Crystal, Space group, Method, Voigt–Reuss–Hill shear modulus [GPa], Hill-averaged Young's modulus [GPa], Maximum phonon frequency at Γ (simulation cell) [cm^-1], "Energy of mixing ΔE_mix (reference states: YPSe and YPTe, both in space group P21/m) [meV per atom]", VRH Poisson's ratio, Isotropic aggregate V_P [km s⁻¹]
Y4P4Te3Se, Cm, PET-MAD-S 1.6 (machine-learned potential), 34.78, 87.09, 347.7, 14.71, 0.252, 4.388